Computed values

At the DFT-r2SCAN level, a Ga vacancy near the interface of Al2O3 on GaN(0001) (3.4 Å into the GaN from interface 1, the Ga face, (0001), of GaN against Al2O3, at a site bonded to 4 N) (remark: one site in one model; one charge is only metastable; the defect moves or rebonds away from this site; includes a wider rearrangement of the stack; not converged with the cell's size; the same calculation in HSE06 missed its lab check) shows a thermodynamic charge-state transition energy (+4/+3) from the valence band top of GaN of -0.12 eV and a thermodynamic charge-state transition energy (+2/+1) from the valence band top of GaN of 2.46 eV.
At the TASK level, a near-interface Ga dangling bond with three N back-bonds at SiO2 on both polar faces of GaN (d = 0.6 Å into GaN, interface 1: Ga-polar GaN(0001)/SiO2) (remark: one site in one model; one charge is only metastable; the same calculation in HSE06 failed its lab check on Si and SiC) shows a thermodynamic charge-state transition energy (0/-1) from the valence band top of GaN of 3.29 eV.
According to HISS, an N vacancy near the Si3N4/GaN interface, polar faces of GaN (a-Si3N4/GaN(0001) Ga-face, interface 1, 1.5 Å into the a-Si3N4, site bonded to 1 Ga and 2 Si) (remark: one site in one model; the defect moves or rebonds away from this site; the same calculation in HSE06 missed its lab check) has a thermodynamic charge-state transition energy (+1/-1) from the valence band top of GaN of 2.72 eV.